Simulation summary

PBE predicts that a (10-11) slab of rhombohedral Bi (18.9 Å film) has an average nearest-neighbour interatomic distance of 3.126 Å, a slab thickness between the outermost nuclei of 17.20 Å and a shortest interatomic contact of 3.125 Å.